DFT results

[transition-state theory on rev-vdW-DF2//r²SCAN+rVV10] non-crystalline HfO2 with 6.7 surface OH groups per square nanometer, reaction [C6H6N]* + Hf(OiPr)4 → OiPr* + [C6H6N]Hf(OiPr)3 (Hf(OiPr)4 = tetraisopropoxohafnium) at a full inhibitor layer of aniline (bound by aniline + OH* → C6H6N* + H2O; 4.2 per nm²), 1.19 nm² cell, gas at 10 Pa (remark: not checked against measurements; from a constrained structure, not a true saddle; one patch of a glass that a learned potential made; with estimated vibrations): log10(k_−1/s⁻¹) for the reverse step at 250 °C = 1.4, decadic logarithm of the reaction probability per incident molecule at 250 °C = -18.9
[rev-vdW-DF2//r²SCAN+rVV10] bare TiN(100) slab, (ethylcyclopentadienyl)(pyrrolyl)ruthenium adsorbed on a full inhibitor layer of butanethiol (bound by BuSH → C4H9S* + ½ H2; 5.6 per nm²), 1.78 nm² cell (remark: not checked against measurements; its electronic state is in doubt; the reference layer relaxed to a lower form): molecular adsorption energy, E(surface + molecule) − E(surface) − E(molecule) = -0.39 eV